Simulation summary

| Crystal | System | Theory | Remark | Result |
|---|---|---|---|---|
| bare (110) face of NiAl | surface Ni atom (bonded to 6 Al and 4 Ni, and to C of the adsorbate; 0.1 Å below the adsorbate-free surface's top heavy atom) beside intact adsorbed COS, coverage = 1.08/nm2 | PBEsol ΔSCF on r2SCAN+rVV10 geometries | its lab check passed, but had no case like this; at best metastable, as a reacted form is lower | binding energy Eb of the nickel 2p3/2 level with respect to the Fermi energy after calibration to one experimental line 853.03 eV; Ni 2p3/2 CLS relative to the substrate component 0.16 eV |
| bare NiSi(010), in the setting Pnma, whose b is the shortest axis | surface Ni atom (bonded to 4 Si, and to C and Ga of the adsorbate; 0.4 Å above the adsorbate-free surface's top heavy atom) beside intact adsorbed GaEt3, coverage 0.89 per nm² | r2SCAN ΔSCF on r2SCAN+rVV10 geometries | its lab check passed, but had no case like this; the thin slab distorts; the surface is metastable, as it has a lower form; partly dissociated, with a bond stretched by over 18%; its calibration, in a metal, may not carry over; at best metastable, as a reacted form is lower | binding energy Eb of the nickel 2p3/2 level with respect to the Fermi energy after calibration to one experimental line 853.21 eV |